compound; symmetry; experimental value; theory; shear modulus (Hill average) [GPa]; Young's modulus (Hill average) [GPa]; elastic constant C11 [GPa]; elastic constant C12 [GPa]; elastic constant C44 [GPa]; Poisson's ratio (Hill average)
Al; Fm-3m; shear modulus 27 GPa (291 K), Young's modulus 69 GPa (wire), C11 108 GPa (fcc), C12 62 GPa (fcc, single crystal, 298 K), C44 28.2 GPa (300 K), Poisson's ratio 0.33 (fcc); PET-MAD-S 1.6 (machine-learned potential); 31.26; 83.37; 115.3; 67.54; 37.45; 0.334